Within transition-state theory on r2SCAN+rVV10, the reaction MoF6 → MoF5* + F* at a full inhibitor layer of ethanol (bound by EtOH + OH* → C2H5O* + H2O; 3.4 per nm²) on amorphous SiO2 with 4.1 OH per 100 Å² of surface (10 Pa gas pressure, 1.45 nm² cell) (remark: not checked against measurements; one patch of a glass that a learned potential made; the product can fall back, so it assumes a further step that takes 1 s; the slab has a lower form; with estimated vibrations) is found to have a log10 of the net rate per site in s⁻¹, ignoring competing reactions (250 °C) of -13.1, a log10 of the net rate per site in s⁻¹, ignoring competing reactions (400 °C) of -13.1 and a log10 of the net rate per site in s⁻¹, ignoring competing reactions (550 °C) of -13.2.